Simulation summary

| formula | space group | case | method | remark | result |
|---|---|---|---|---|---|
| V_O with added H near the a-HfO$_2$/a-Al$_2$O$_3$ interface | - | a-Al$_2$O$_3$ side of interface 1, d = 0.1 Å | HSE06 | one site in one model; the defect moves or rebonds away from this site; a lower structure may be missing; the passivant doesn't stay bonded at the defect; not checked against measurements | binding energy (positive if bound) relative to a free H atom (Fermi level at the VBM of amorphous HfO2) 5.31 eV |
| hydroxylated (001) surface of anatase TiO$_2$ with 4.7 terminal OH groups per nm² | - | surface O atom (bonded to Ti, and to Ti of the adsorbate; 0.3 Å above the adsorbate-free surface's top heavy atom) beside the adsorbed product of the step O-H* + Ti(OEt)4 → O-Ti(OEt)3* + EtOH, coverage 0.78 × 10¹⁴ cm⁻² | r²SCAN on r²SCAN+rVV10 geometries | the real surface's full reconstruction is left out; the product may have lower forms | Bader charge of O (ground state) -1.06 e; Bader charge of O (with the core hole, counting its charge) -0.69 e |
| gaseous Al(NCO)3 | - | name: tris(isocyanato)aluminium | binary-encounter-Bethe (BEB) theory on G0W0 levels//ωB97X-D3(BJ) | not checked against measurements | electron-impact ionization rate coefficient (Maxwellian electrons, kT = 2 eV) 1.6e-16 m³/s; electron-impact ionization rate coefficient (Maxwellian electrons, kT = 3 eV) 1.7e-15 m³/s; electron-impact ionization rate coefficient (Maxwellian electrons, kT = 5 eV) 1.4e-14 m³/s; electron-impact ionization rate coefficient (Maxwellian electrons, kT = 10 eV) 8.7e-14 m³/s |
| ordered AlSb$_{0.125}$As$_{0.875}$ | F-43m, cubic | carbon dopant on an aluminum site (C$_\text{Al}$), ordered alloy, 16e, local environment 3As+1Sb, average bond 2.49 Å | r²SCAN with HSE06 band edges | a charge may not be stable; this method missed its lab check | lowest stable charge -1 e |
| monoclinic zirconium dioxide | P2$_1$/c, monoclinic | carbon dopant on an oxygen site paired with an yttrium dopant on a zirconium site (C$_\text{O}$–Y$_\text{Zr}$), charge +2, spin 1/2, on the O site with 3 Zr at a mean 2.09 Å, about C1 symmetry, nucleus: Zr with 6 O at 2.04 to 2.32 Å and 1 C at 2.54 Å, 2.54 Å from the atom with the most spin | PBEsol on HSE06 geometries | the isotropic part lacks core polarization | axial ⁹¹Zr hyperfine coupling b (A∥ = a + 2b) -7.30 MHz |
| the gas-phase ion-pair formation e⁻ + Mg(tBu)2 → Mg(tBu)⁻ + tBu⁺ + e⁻ | - | - | B2GP-PLYP-D3(BJ)//ωB97X-D3(BJ) | not checked against measurements | thermochemical threshold energy at 0 K 7.70 eV |
| Si$_{0.75}$Ge$_{0.25}$(001)/SiO$_2$ heterostructure with the Si$_{0.75}$Ge$_{0.25}$ epitaxially strained to Si | - | Ge atom (bonded to 4 Si at 2.39 to 2.53 Å; 2.3 Å from the defect's centre; 0.5 Å into the Si0.75Ge0.25 from the interface) at a Ge vacancy (charge 0; 2.1 Å into the Si0.75Ge0.25 from the interface) in a stack | PBEsol ΔSCF on HSE06 geometries | atoms' shifts narrowly missed their lab check; one small model of the interface; the alloy is an ordered stand-in | core-level Ge 2p binding-energy shift (relative to the same atom without the defect) -0.19 eV; initial-state part of the Ge 2p shift (relative to the same atom without the defect) -0.20 eV; final-state (screening) part of the Ge 2p shift (relative to the same atom without the defect) 0.01 eV |
| GB diffusion of O in the Σ5 (310)[001] symmetric tilt GB of fcc Ir | - | - | PBEsol | the same calculation in r2SCAN missed its lab check | energy of the substitutional O above the most stable state of O there 0.46 eV; energy of the interstitial O above the most stable state of O there 0.00 eV |
| amorphous phase of GeSe$_2$ | - | reaction Ge-Se + HCl → Ge-Cl + H-Se of one molecule with one Ge-Se bond, site selected as typical, Ge–Se distance 2.38 Å, first shell of 4 Se for the attacked Ge and 2 Ge for the leaving Se, Ge–Se–Ge = 80° | r²SCAN+rVV10 | this method missed its lab check on reaction energies; a learned potential made the glass | free energy of reaction (each gas at 1 bar, 25 °C) 0.73 eV; free energy of reaction (each gas at 1 bar, 400 °C) 1.28 eV; free energy of reaction (each gas at 1 bar, 900 °C) 1.97 eV |
| NbAl3 | I4/mmm | dissolved Au, rich limits set by the pure elements or spontaneous vacancies, ignoring other compounds | optB86b-vdW on r²SCAN geometries | the same calculation in r2SCAN missed its lab check | equilibrium activation energy of diffusion by Al vacancies, from its most stable site (Nb-rich) 3.30 eV; equilibrium activation energy of diffusion by Al vacancies, from its most stable site (Al-rich) 3.91 eV |
| Si-Si bond oxidation of Si(OH)$_3$-Si(SiH$_3$)$_2$GeH$_3$ (SiGe cluster model) by peracetic acid in aqueous solution | - | stepwise oxidation mechanism, 3 additional explicit waters, etchant concentration 1 mol/L | ωB97M-V/SMD//B3LYP-D4 | this method missed its lab check | gas-phase electronic part of the Gibbs energy barrier at 25 °C 19.5 kJ/mol; continuum solvation part of the Gibbs energy barrier at 25 °C -14.8 kJ/mol; zero-point part of the Gibbs energy barrier at 25 °C 5.1 kJ/mol; thermal enthalpy part of the Gibbs energy barrier at 25 °C -2.3 kJ/mol; entropic (-TΔS) part of the Gibbs energy barrier at 25 °C 60.9 kJ/mol |
| α-germanium monoselenide | - | gadolinium substitutional on germanium | r²SCAN+rVV10 with HSE06 band edges + a hydrogenic model with r²SCAN's band mass | this method missed its lab check; 4f levels left out | transition level above valence band (+1/0) 1.35 eV; transition level below conduction band (+1/0) 0.01 eV |
| ordered In$_{0.25}$Al$_{0.75}$As | P-43m, cubic | lanthanum dopant on an aluminum site (La$_\text{Al}$), atomically ordered alloy, growth limit most favourable to defect formation, lanthanum and aluminum chemical potentials of -3.61 and -1.22 eV, respectively, measured from the elements | r²SCAN with HSE06 band edges | not converged with the cell's size; the defect may not keep this charge in a larger cell; not checked against measurements | formation energy with Fermi level at valence band top (charge -1) 4.83 eV; formation energy with Fermi level at valence band top (charge -2) 7.49 eV |
| (001) facet of monoclinic-phase HfO$_2$, fluorinated to 7.6 bridging F per nm² | - | Cl atom (bonded to Zr, and to Hf of the surface; one of 2 alike) of intact adsorbed ZrCl4, coverage 0.95 × 10¹⁴ cm⁻² | PBEsol ΔSCF on r²SCAN+rVV10 geometries | not checked against measurements; one of several forms of this termination; the surface is metastable, as it has a lower form | core-level Cl 2p3/2 binding-energy shift (relative to Cl bonded to Zr in gaseous ZrCl4) -1.33 eV |
| ordered Mg$_{0.75}$Cd$_{0.25}$Te | P-43m, cubic | lanthanum dopant on a magnesium site (La$_\text{Mg}$), atomically ordered alloy, growth limit most favourable to defect formation, lanthanum and magnesium chemical potentials of -3.14 and -1.02 eV, respectively, measured from the elements | r²SCAN+rVV10 with HSE06 band edges | not checked against measurements | formation energy with Fermi level at valence band top (charge +1) 0.03 eV; formation energy with Fermi level in mid gap 1.40 eV |
| alpha-aluminum oxide | R-3c, rhombohedral | zirconium dopant on an aluminum site paired with a hydrogen interstitial (Zr$_\text{Al}$–H$_\text{i}$), charge -2, spin 1, about C3 symmetry, nucleus: Al with 1 H at 1.61 Å and 6 O at 1.88 to 2.15 Å, 3.4 Å from the atom with the most spin | PBEsol on HSE06 geometries | not a gapped ground state in this method | quadrupole coupling eQVzz/h of ²⁷Al -1.34 MHz; net spin on the atom (in its Voronoi cell) -0.001 electrons |
| hydroxylated (111)-oriented slab of bixbyite In$_2$O$_3$ with 3.4 bridged OH groups per nm² | - | surface In atom (bonded to 5 O; 1.5 Å below the adsorbate-free surface's top heavy atom) beside the adsorbed product of the step O-H* + Si2Cl6 → O-Si(SiCl3)Cl2* + HCl (SiCl3 = trichlorosilyl), coverage 0.56 × 10¹⁴ cm⁻² | HSE06 ΔSCF on r²SCAN+rVV10 geometries | its lab check passed, but had no case like this; its calibration, in a metal, may not carry over; the product may have lower forms | core-level In 3d5/2 binding energy (from the vacuum level of the adsorbate-free surface, calibrated to one measured line) 448.79 eV |
| bond scission in SiH$_2$Cl$_2$* yielding SiHCl$_2$* + H* on Si-terminated TaSi$_2$(10-12) after adsorption of an additional 11.8 Si atoms nm⁻² | - | simulation cell of 1.53 nm² in the surface plane | harmonic transition-state theory on RPBE//rev-vdW-DF2 | - | log10 of the backward rate constant in s⁻¹ (300 °C, per site at unit coverages) -4.8; log10 of the reaction probability per collision from the gas (300 °C) -13.3 |
| α-cristobalite SiO2(101) with 4.9 single silanols per nm² | - | reaction O-Sc(C5H5)2* + H2O → O-Sc(C5H5)(OH)* + CpH (co-reactant's ligand exchange; following O-H* + ScCp3 → O-Sc(C5H5)2* + CpH; the grafted Sc is bonded to one O and one OH of the surface), 1.63 nm² cell | rev-vdW-DF2//r²SCAN+rVV10 | r2SCAN+rVV10 missed its lab check on barriers; the path ends above the lowest product, and the step's own rise may be far lower | overall barrier (largest rise from any state to a later one, desorption included) 1.28 eV |
| HfZrO4 | Pc | La on Hf's site next to a vacancy of O, polar orthorhombic phase, Hf and Zr in alternate (001) planes, charge -1, on the O site with 2 Hf at 2.04 to 2.13 Å and 1 Zr at 2.17 Å | r2SCAN | such values missed their lab check | initial-state O 1s binding-energy shift from the perfect crystal (one atom 3.7 Å from the defect's centre) -0.08 eV |
| surface reaction Si$_2$H$_6$_ad → SiH$_3$SiH$_2$_ad + H_ad on Si-terminated WSi$_2$(112) (tetragonal phase) in the presence of 16.9 coadsorbed F per nm² | - | simulation cell of 1.24 nm² in the surface plane | RPBE//rev-vdW-DF2 | the layer has a lower arrangement that the search missed; the surface itself rearranges; counts from the reactant's rearranged layer; the top may be too high, as its layer is in a higher form than the reactant's; may include a further rebuilding of the surface | energy of the transition state relative to the gas-phase reactant 2.38 eV |
| B3 aluminum antimonide | - | iron interstitial (Fe$_\text{i}$), charge state +1, 3 unpaired electrons, free-carrier scattering neglected, defect concentration 1 × 10²⁰ cm⁻³, T = 300 K, RTA | PBEsol (partly with r²SCAN force constants) + T-matrix and Boltzmann transport | the same calculation in r2SCAN missed its lab check on dopants that give free carriers; the defect's scattering is probably a little low; leaves out scattering by the defect's spin or reorientation; sensitive to a small gap between the defect's levels | phonon frequency (below which 50% of the heat is carried) 1.1 THz; phonon mean free path (below which 50% of the heat is carried) 440 nm |
| an O vacancy in amorphous In-Ga oxide (In:Ga = 3:1) | - | 180-atom sample no. 6 | DD-PBE0 + transition-state theory with r²SCAN prefactors | a learned potential made the glass; not checked against measurements; corrected for the glass's own relaxation | log10 of the diffusivity's Arrhenius prefactor in cm²/s (charge +2, 100 to 400 °C) -1.1 |
| gaseous Ge(MeCp) | - | name: (methylcyclopentadienyl)germanium | ωB97M-V//ωB97X-D3(BJ) | not checked against measurements | adiabatic electron affinity (the anion is rearranged) 0.54 eV |